Calculations on a Sr$_\text{Ba}$ center (site 1 of 2) in Ba$_3$Hf$_2$InO$_9$ (P$\bar{3}$m1) (1 out of 6) with DFT-r2SCAN yield a substitution energy of 0.25 eV.
Calculations on a Tl$_\text{Sn}$ center in F$_5$GaSn (C2/c) (1 out of 4) with AM05 (remark: doubtful: it includes the strain energy of another functional's geometry) yield a substitution energy of 1.53 eV.
With MACE-MPA-0 (machine-learned potential), we obtain for a Sc$_\text{Ti}$ center in AlCTi$_2$ MAX phase (P6$_3$/mmc) (1 out of 16) a substitution energy of 0.59 eV.
Calculations on a N$_\text{C}$ center (3-fold site) in ZnC$_4$H$_4$O$_4$ (C2) (1 out of 16) with r2SCAN+D4 yield a substitution energy of 3.81 eV.
With DFT-HSE06, we obtain for Li substituting for Zn in Y5Zn2Bi (I4/mcm) (1 in 8) (remark: doubtful: it includes the strain energy of another functional's geometry) a substitution energy of 1.30 eV.
With r2SCAN+D3(BJ)-ATM, we obtain for a Ga$_\text{Zn}$ center in BBr$_2$O$_3$RbZn$_2$ (R32) (1 out of 8) a substitution energy of 1.57 eV.
With MACE-MPA-0 (machine-learned potential), we obtain for a Nb$_\text{Cu}$ center (site 2 of 2) in kesterite Cu$_2$GeTe$_4$Zn (1 out of 8) a substitution energy of 1.04 eV.
Calculations on Si substituting for As (next to 1 As) in InAlAs2 (Amm2) (1 in 18) with N12 (remark: doubtful: it includes the strain energy of another functional's geometry) yield a substitution energy of 0.18 eV.
Calculations on a Mg$_\text{Pt}$ center (site 3 of 3) in PtS (P4$_2$/m) (1 out of 16) with rVV10 (remark: doubtful: it includes the strain energy of another functional's geometry) yield a substitution energy of -1.84 eV.
Calculations on Ir substituting for Zn in ZnTe (F-43m) (1 in 16) with DFT-PBEsol (remark: doubtful: the cell isn't fully relaxed) yield a substitution energy of 3.04 eV.
With DFT-HSE06, we obtain for a P$_\text{Te}$ center in Ag$_2$SeTe$_2$ (P$\bar{1}$) (1 out of 14) (remark: doubtful: it includes the strain energy of another functional's geometry) a substitution energy of 0.63 eV.
Calculations on a Ge$_\text{Al}$ center in AlIn$_2$N$_4$Sc (R3m) (1 out of 4) with DFT-HSE06 (remark: doubtful: it includes the strain energy of another functional's geometry) yield a substitution energy of 4.30 eV.
With r2SCAN+rVV10, we obtain for a Mn$_\text{Cu}$ center in stannite CdCu$_2$S$_4$Sn (I$\bar{4}$2m) (1 out of 8) a substitution energy of -0.32 eV.
With r2SCAN+rVV10, we obtain for a Ni$_\text{Cd}$ center in cinnabar-type CdTe (1 out of 12) (remark: doubtful: it includes the strain energy of another functional's geometry) a substitution energy of 1.44 eV.
Calculations on Al substituting for Ge (9-fold site) in Pd3Ni4Ge4 (Imm2) (1 in 12) with PET-OMAD-S (machine-learned potential) yield a substitution energy of -0.60 eV.
With r2SCAN+D3(BJ)-ATM, we obtain for N substituting for O in LiBi3O4At2 (C2) (1 in 12) a substitution energy of 4.25 eV.